According to hybrid DFT (HSE06), Zn on Si's site next to a vacancy of Si in diamond cubic Si (Fd-3m) (charge -1, spin 1/2, about Cs symmetry, nucleus: Si with 4 Si at 2.35 to 2.36 Å, 8.74 Å from the atom with the most spin, mean of 2 alike) (remark: the isotropic part lacks core polarization) has an isotropic ²⁹Si hyperfine coupling a of -11.6 MHz and an axial ²⁹Si hyperfine coupling b (A∥ = a + 2b) of -2.67 MHz.

According to hybrid DFT (HSE06), Pd at the Al position (Pd_Al) in alpha-Al2O3 (spin-polarized, total moment 1 μB at charge state 0 and 2 μB at charge state -1) has a mass-weighted displacement ΔQ between the charge states (0/-1) of 1.63 amu^½ Å and a largest displacement of an atom between the charge states (0/-1) of 0.13 Å.

At the scalar-relativistic Hartree-Fock level, an isolated pair of neutral Al and Au atoms (lowest electronic state found, spin-unrestricted) (remark: unlike r2SCAN's) shows a net number of unpaired spins (0.3 Å apart) of 0.00, a net number of unpaired spins (1 Å apart) of 4 and a net number of unpaired spins (1.3 Å apart) of 2.

According to r²SCAN-D4//ωB97X-D3(BJ), the gas-phase dissociation 2-C5F8 → C2F5 + CF3CC (parent molecule: octafluoro-2-pentyne) (remark: not checked against measurements) has a bond dissociation energy at 0 K of 4.98 eV.

At the HISS level, Si dangling bond with two Si and one O back bonds near the interface of Si(001) with a ZrO2/SiO2 stack (0.5 Å inside the Si from interface 4, where its bottom (001) surface meets SiO2) (remark: one site in one model; one charge is only metastable; the same calculation in HSE06 failed its lab check) shows a transition level above valence band of Si (0/-1) of 1.45 eV.

According to transition-state theory on ωB97M-V//r²SCAN+rVV10, the reaction MoO2Cl2 → MoO2Cl* + Cl* on amorphous TiO2 with 4.1 OH per nm² (1.46 nm² cell, gas at 10 Pa) (remark: r2SCAN+rVV10 missed its lab check on sticking probabilities; one patch of a glass that a learned potential made; with estimated vibrations) has a log10 of the rate constant of the reaction from the adsorbed state in s⁻¹ (250 °C) of 10.5.

At the r²SCAN + Landauer transport level, the manganese-containing Σ = 3 (111)[1-10] symmetrical tilt (coherent twin) boundary in face-centred cubic Cu (substitutional solute on the Cu site, 3.01 atoms nm⁻²) (remark: this method missed its lab check on pure metals' clean boundaries; the solute hardly binds there; the solute's site lies off the boundary plane; what a magnetic solute adds depends strongly on the functional; may not be converged) shows a specific resistance added to the clean boundary's of 0.0927 fΩ m², a specific resistance of 0.118 fΩ m², a mean electron reflection probability of 11.6 % and a Landauer conductance per area of 0.9862 ×10¹⁵ S/m².

At the hybrid DFT (HSE06) level, one Cl atom replacing one O atom in a-InGaZnO4 (parent site O, CN = 4: Ga (1.83 Å), In (2.11, 2.18, 2.27 Å)) (remark: a learned potential made the glass; not checked against measurements; one site in one model; a lower form of another sort isn't counted) shows a reaction energy of filling the O vacancy (negative if favourable) (from ½Cl2, charge 0 when empty and +1 when filled, Fermi level at the conduction band minimum) of -0.72 eV and a reaction energy of filling the O vacancy (negative if favourable) (from ½Cl2, charge +2 when empty and +1 when filled, Fermi level at the conduction band minimum) of -1.32 eV.